Q: What does DFT-r2SCAN give for neutral Au_Zn in AuRuZn₂ (P4/mmm, tetragonal) (32-atom cell, from the pure elements)?
A: The formation energy is 1.43 eV.